| Formula | Symmetry | Functional | Remark | Result |
|---|---|---|---|---|
| Be2P2Se6 | P-1 | HSE06+D3 | - | calculated minimum direct energy gap 1.91 eV; crystallographic density Dx 4.47 g/cm^3; energy relative to the most stable decomposition products 98 meV per atom |
| CaDySi | Pnma | r²SCAN | 4f moments left out; the magnetic order is undecided | total magnetic moment per atom 0.3 μB per atom |